{"compound": "diamond(111) otherwise covered with H", "system": "reaction CH3* + H* → CH4(g) (recombinative desorption) at two neighbouring top atoms (C-CH3 and C-H), 0.88 nm² cell", "method": "transition-state theory on rev-vdW-DF2//r2SCAN+rVV10", "remark": "r2SCAN+rVV10 missed its lab check on barriers; a spin crossing wasn't calculated", "log10 of the rate constant of crossing the barrier in s⁻¹ (700 °C)": -2.6, "log10 of the rate constant of crossing the barrier in s⁻¹ (900 °C)": 0.6, "log10 of the rate constant of crossing the barrier in s⁻¹ (1100 °C)": 2.9}